crystal, case, method, remark, d_min(Cl_molecule–Ti_surface) [Å], d_min(O_molecule–Ti_surface) [Å], Mo height of the precursor above the pristine layer's top heavy atom [Å], net charge of the adsorbed molecule by Bader charge analysis [e]
pristine TiN(100), "MoO2Cl2 adsorbed on a full inhibitor layer of hexafluoroacetylacetone (enol) (bound by Hhfac → C5HO2F6* + ½ H2; 2.8 per nm²), less one molecule per cell,, slab cell with a surface area of 1.78 nm²", r2SCAN+rVV10, its electronic state is in doubt, 2.44, 1.88, -3.2, -1.17